DFT results

We ran LAK on the zirconium aluminum carbide Zr$_2$Al$_3$C$_4$ [P6$_3$/mmc] (remark: doubtful: it includes the strain energy of another functional's geometry) and found that its formation energy from the elements is -0.6 eV per atom.
We ran GFN1-xTB (tight binding) on In$_6$P$_2$As$_3$Sb [Cm] (remark: without LO-TO splitting) and found that its maximum zone-center phonon frequency (no LO-TO splitting) is 336 1/cm.
We ran revTPSS on KSn$_4$P$_3$O$_{12}$ [R3c] (-2.4% biaxial strain in the (0001) plane) and found that its hole conductivity effective mass (directional harmonic mean) is 2.177 mₑ.
We ran rev-vdW-DF2 on PbZnSSe [R3m] and found that its formation energy from the elements is -0.5 eV per atom.
When the lanthanum zirconium bromide LaZrBr$_2$ [R3m] (-1% biaxial strain in the (0001) plane) is calculated with PBE+D3(BJ), the mean Fermi speed is 1.035 10⁵ m/s, the elastic strain energy is 1.259 meV/atom and the ⟨σ$_∥$⟩ (tension positive) is -0.761 GPa.
We ran r2SCAN on VPtTe4 [P2/m] and found that its magnetic moment is 0.3 Bohr magnetons per atom.
When water [P4$_2$nm] is calculated with LDA, the electron effective mass is 0.42 mₑ.
We ran PBEsol+D3 on RbAu4Cd6 [P-6m2] (remark: doubtful: it includes the strain energy of another functional's geometry) and found that its formation energy from the elements is -0.2 eV per atom.
We ran PBE0@PBE on ordered Al$_{0.5}$Ga$_{0.5}$N [P3m1] (-1.5% uniaxial strain along [1-100]) and found that its computed band gap E$_g$ is 4.6 eV.
We ran LDA on InGaS2 [R3m] (+2% biaxial strain in the (0001) plane) and found that its atomic volume is 23 A^3/atom.
We ran MACE-MPA-0 (machine-learned potential) on the potassium sodium iron fluoride K$_2$NaFeF$_6$ [Fm$\bar{3}$m] and found that its atomic volume is 15 A^3/atom.
When intermetallic Eu$_2$HgIn [Fm$\bar{3}$m] is calculated with PET-OMat-S (machine-learned potential), the formation energy from the elements is -0.5 eV per atom.
When Al4ZrC4 [P-3m1] (at 12 GPa) is calculated with r2SCAN, the volumetric strain is -5.641 %.
We ran PET-OMAD-S (machine-learned potential) on TiSi$_2$TaC$_4$ [P3m1] (-0.8% biaxial strain in the (11-20) plane) and found that its elastic strain energy is 1.770 meV/atom and its ⟨σ$_∥$⟩ (tension positive) is -3.003 GPa.
When Al2GaAs3 [P3m1] is calculated with SevenNet-0 (machine-learned potential), the formation energy from the elements is -0.5 eV per atom.
When In$_4$NPAs$_2$ [R3m] is calculated with PBE, the formation energy from the elements is 0.0 eV per atom.